Calculated properties

[DFT (r2SCAN)] GaN (gallium nitride), complex formed by an As atom occupying a N lattice site and an interstitial H atom, charge -1, atom: As with 4 Ga at 2.26 to 2.30 Å, part of the defect: ground-state Bader charge of As = -0.94 e
[DFT (r2SCAN)] α-quartz SiO2 (P3221), As on Si's site next to Ge on Si's site, charge -1, atom: As with 4 O at 1.80 to 1.98 Å, part of the defect: ground-state Bader charge of As = 1.82 e